First-principles data

Within r2SCAN, silver (Fm-3m) (in shear on (001) along [100], other stresses relaxed) is found to have a strain energy (at 12.2% shear strain) of 26.2 meV/atom and a strain energy (at 14% shear strain) of 30.6 meV/atom.